Calculated properties

According to r2SCAN, HfTiCu₃ (space group P4/nmm, #129) has a formation energy per atom of -0.13 eV atom⁻¹. According to WC, Mn₂AuN (space group R3̄m, #166) (remark: doubtful: it includes the strain energy of another functional's geometry) has a formation energy per atom of -0.36 eV atom⁻¹. According to r2SCAN, Mg₂SnSiAs₄ (space group I4̄, #82) has a formation energy per atom of -0.42 eV atom⁻¹. According to WC, Y₅Ru₄Ga (space group P4/mmm, #123) (remark: doubtful: it includes the strain energy of another functional's geometry) has a formation energy per atom of -0.37 eV atom⁻¹. At the PBEsol level, Hf₂TiCrC₄ (space group C2/m, #12) shows a formation energy per atom of -0.63 eV atom⁻¹. At the SevenNet-l3i5 (machine-learned potential) level, Ni₃Sn₂Bi (space group Cmcm, #63) shows a formation energy per atom of -0.16 eV atom⁻¹. According to OFR2, CaRhBi₂ (space group P4/nmm, #129) (remark: doubtful: it includes the strain energy of another functional's geometry) has a formation energy per atom of -0.49 eV atom⁻¹. According to SevenNet-0 (machine-learned potential), Ca₆SSe₃Te₂ (space group C2/m, #12) has a formation energy per atom of -1.90 eV atom⁻¹. At the MS2 level, strontium nitride hydride (Sr₂NH) (space group Fd3̄m, #227) shows a formation energy per atom of -0.69 eV atom⁻¹. At the PBEsol level, Sr4Pb4S4Te3Se (space group R3m) shows a formation energy per atom of -1.21 eV atom⁻¹. According to PBEsol, NbTi2SiC4 (space group P3m1) has a formation energy per atom of -0.06 eV atom⁻¹. According to rVV10, PbZnTe₂ (space group P3m1, #156) has a formation energy per atom of -0.23 eV atom⁻¹. At the OFR2 level, lanthanum yttrium oxide (LaYO₃) (space group R3̄, #148) shows a formation energy per atom of -3.58 eV atom⁻¹. According to MS-B86bl, Sr₂PtAl (space group R3m, #160) (remark: doubtful: it includes the strain energy of another functional's geometry) has a formation energy per atom of -0.62 eV atom⁻¹. According to r2SCAN, Y₄N₂Te₃ (space group C2/m, #12) has a formation energy per atom of -1.82 eV atom⁻¹. At the HSE06 level, CuAlSeTe (space group Cc, #9) shows a formation energy per atom of -0.65 eV atom⁻¹. According to MACE-MPA-0 (machine-learned potential), Mg₄Ge₂SnSiN₈ (space group C2, #5) has a formation energy per atom of -0.68 eV atom⁻¹. According to r2SCAN, PtPdNi2Ge4 (space group Pm) has a formation energy per atom of -0.36 eV atom⁻¹. According to PET-MAD-S 1.6 (machine-learned potential), Au2ZnAl2 (space group Pmmn) has a formation energy per atom of -0.34 eV atom⁻¹. According to LDA, a 2D form of MgSn₄ZnO₆ (space group Cm, #8) (1-layer slab) (remark: doubtful: it includes the strain energy of another functional's geometry) has a formation energy per atom of -1.63 eV atom⁻¹. According to PET-OMat-S (machine-learned potential), HfZrTi2S4Se4 (space group C2/m) (remark: doubtful: it includes the strain energy of another functional's geometry) has a formation energy per atom of -1.29 eV atom⁻¹. At the PET-OMat-S (machine-learned potential) level, MnGa (space group R3̄m, #166) shows a formation energy per atom of -0.11 eV atom⁻¹. According to HSE06+D3(BJ), a 2D form of AuGaTe₂ (space group Ibam, #72) (1-layer slab) (remark: doubtful: it includes the strain energy of another functional's geometry) has a formation energy per atom of 0.01 eV atom⁻¹. According to r2SCAN, Ba₃SrAu₄Sn₄ (space group C2/m, #12) (remark: doubtful: it includes the strain energy of another functional's geometry) has a formation energy per atom of -0.76 eV atom⁻¹. According to r²SCAN+D3(BJ), a 2D form of Pd₃V₂S₈ (space group P3̄m1, #164) (1-layer slab) has a formation energy per atom of -0.63 eV atom⁻¹. At the PBEsol level, NiPd₅C₂ (space group C2, #5) shows a formation energy per atom of 0.14 eV atom⁻¹. At the HSE06 level, Y₅ScP₂As₃Sb (space group Cm, #8) shows a formation energy per atom of -1.68 eV atom⁻¹. At the r²SCAN+D3(BJ) level, orthorhombic copper germanate shows a formation energy per atom of -1.39 eV atom⁻¹. According to r²SCAN+D3(BJ), Nb₂WTiC₄ (space group R3m, #160) (remark: doubtful: it includes the strain energy of another functional's geometry) has a formation energy per atom of -0.61 eV atom⁻¹. At the r2SCAN level, Zr3Ta3SiGe2 (space group P-6) shows a formation energy per atom of -0.61 eV atom⁻¹. At the r2SCAN level, CsErS₂ (space group R3̄m, #166) (remark: doubtful: it includes the strain energy of another functional's geometry) shows a formation energy per atom of -2.04 eV atom⁻¹. According to HSE06, Sc₂Ag₂Ti₂Se₅S₃ (space group Cm, #8) (remark: doubtful: it includes the strain energy of another functional's geometry) has a formation energy per atom of -1.32 eV atom⁻¹.